## thermal ALD of PtSi on Si-terminated PtSi(011) (axes b < a < c) from Pt(acac)2, then SiH3Cl, doses: 10 Pa for 2 s then 100 Pa for 10 s, with 5 s purges, acac: acetylacetonate
a mean-field microkinetic model on RPBE//rev-vdW-DF2 (worse than guessing on published processes) results
remark: this model missed its lab check; the model has no sink for the precursor's carbon, so any that stays limits growth; saturation is unsure, as dense layers rebuild the surface; no growth of PtSi; that may be false, as this functional puts deposition too far uphill
net Pt deposition per ALD cycle at 400 °C: 0.00 atoms/nm²
net Si deposition per ALD cycle at 400 °C: 0.00 atoms/nm²